Simulation summary

We ran r²SCAN on ScNi6As4 in P-6m2 (remark: metallic, and in good metals electrons carry most of the heat) and found that its bulk over shear modulus is 3.02, its longitudinal sound speed is 5.39 km/s, its transverse sound speed is 2.58 km/s, its mean sound speed is 2.90 km/s, its Debye temperature is 365 K and its minimum lattice thermal conductivity is 1.0 W/(m K). We ran r²SCAN on CaMgZnIn in F-43m (remark: metallic, and in good metals electrons carry most of the heat) and found that its bulk over shear modulus is 1.80, its longitudinal sound speed is 4.16 km/s, its transverse sound speed is 2.35 km/s, its mean sound speed is 2.61 km/s, its Debye temperature is 275 K and its minimum lattice thermal conductivity is 0.61 W/(m K). We ran r2SCAN+rVV10 on Ba5BiP2 in I4/mcm and found that its bulk over shear modulus is 1.53, its longitudinal sound speed is 3.25 km/s, its transverse sound speed is 1.92 km/s, its mean sound speed is 2.13 km/s, its Debye temperature is 188 K and its minimum lattice thermal conductivity is 0.35 W/(m K). When Ti4Fe8GeSi3 in R-3m is calculated with r²SCAN, the bulk over shear modulus is 1.49, the longitudinal sound speed is 8.02 km/s, the transverse sound speed is 4.77 km/s, the mean sound speed is 5.29 km/s, the Debye temperature is 700 K and the minimum lattice thermal conductivity is 1.9 W/(m K). We ran r²SCAN on Y2HfIr2In3 in Amm2 (remark: metallic, and in good metals electrons carry most of the heat) and found that its bulk over shear modulus is 2.42, its longitudinal sound speed is 3.90 km/s, its transverse sound speed is 2.01 km/s, its mean sound speed is 2.25 km/s, its Debye temperature is 240 K and its minimum lattice thermal conductivity is 0.56 W/(m K). We ran r²SCAN on Nb6MnGa in Pm-3 (remark: metallic, and in good metals electrons carry most of the heat) and found that its bulk over shear modulus is 1.80, its longitudinal sound speed is 5.84 km/s, its transverse sound speed is 3.30 km/s, its mean sound speed is 3.67 km/s, its Debye temperature is 423 K and its minimum lattice thermal conductivity is 1.0 W/(m K). When Ba2NbO3N in Immm is calculated with r²SCAN, the bulk over shear modulus is 1.95, the longitudinal sound speed is 5.67 km/s, the transverse sound speed is 3.13 km/s, the mean sound speed is 3.48 km/s, the Debye temperature is 410 K and the minimum lattice thermal conductivity is 1.0 W/(m K). We ran r²SCAN on Ba3Ga(BO3)3 in R-3 and found that its bulk over shear modulus is 2.06, its longitudinal sound speed is 5.50 km/s, its transverse sound speed is 2.99 km/s, its mean sound speed is 3.33 km/s, its Debye temperature is 421 K and its minimum lattice thermal conductivity is 1.1 W/(m K). We ran r²SCAN on SmCuSi in P6_3/mmc (remark: metallic, and in good metals electrons carry most of the heat) and found that its bulk over shear modulus is 1.81, its longitudinal sound speed is 4.97 km/s, its transverse sound speed is 2.80 km/s, its mean sound speed is 3.12 km/s, its Debye temperature is 345 K and its minimum lattice thermal conductivity is 0.81 W/(m K). When Cu2MgSnTe4 in I-4 is calculated with r2SCAN+rVV10, the bulk over shear modulus is 2.52, the longitudinal sound speed is 3.72 km/s, the transverse sound speed is 1.90 km/s, the mean sound speed is 2.13 km/s, the Debye temperature is 205 K and the minimum lattice thermal conductivity is 0.44 W/(m K). We ran r²SCAN on Mg4In3 in Immm (remark: metallic, and in good metals electrons carry most of the heat) and found that its bulk over shear modulus is 2.48, its longitudinal sound speed is 3.93 km/s, its transverse sound speed is 2.01 km/s, its mean sound speed is 2.26 km/s, its Debye temperature is 237 K and its minimum lattice thermal conductivity is 0.55 W/(m K). We ran r2SCAN+rVV10 on La5As4S in I4/mmm (remark: metallic, and in good metals electrons carry most of the heat) and found that its bulk over shear modulus is 1.66, its longitudinal sound speed is 4.75 km/s, its transverse sound speed is 2.74 km/s, its mean sound speed is 3.04 km/s, its Debye temperature is 296 K and its minimum lattice thermal conductivity is 0.61 W/(m K). When Y2Co2SnGeC in Cm is calculated with r²SCAN (remark: metallic, and in good metals electrons carry most of the heat), the bulk over shear modulus is 1.87, the longitudinal sound speed is 5.15 km/s, the transverse sound speed is 2.88 km/s, the mean sound speed is 3.20 km/s, the Debye temperature is 368 K and the minimum lattice thermal conductivity is 0.91 W/(m K). When Hf3Ti4TaN8 in R-3m is calculated with r²SCAN (remark: metallic, and in good metals electrons carry most of the heat), the bulk over shear modulus is 1.58, the longitudinal sound speed is 7.20 km/s, the transverse sound speed is 4.22 km/s, the mean sound speed is 4.67 km/s, the Debye temperature is 636 K and the minimum lattice thermal conductivity is 1.8 W/(m K). We ran r²SCAN on ScAgZnSn in Pmmm (remark: metallic, and in good metals electrons carry most of the heat) and found that its bulk over shear modulus is 2.05, its longitudinal sound speed is 4.33 km/s, its transverse sound speed is 2.35 km/s, its mean sound speed is 2.63 km/s, its Debye temperature is 292 K and its minimum lattice thermal conductivity is 0.70 W/(m K). When MnPd6In in P4/mmm is calculated with r²SCAN (remark: metallic, and in good metals electrons carry most of the heat), the bulk over shear modulus is 3.46, the longitudinal sound speed is 4.53 km/s, the transverse sound speed is 2.07 km/s, the mean sound speed is 2.33 km/s, the Debye temperature is 279 K and the minimum lattice thermal conductivity is 0.78 W/(m K).